{"formula": "K₂NiGe₂O₆", "sg": "No. 20", "xc": "PBE+U", "mean atomic volume [A^3/atom]": 16}